First-principles data

Al14Zn3Ta2Ge (space group P4/nmm) was studied in r2SCAN, for the best-conducting or the mean polarisation, where its energy of the lowest plasmon for the best-conducting or the mean polarisation equals 16.79 eV.

Within r2SCAN meta-GGA, the (010) surface of Ca3Mg5Zn10 (space group Cc) is found to have a work function of 3.72 eV.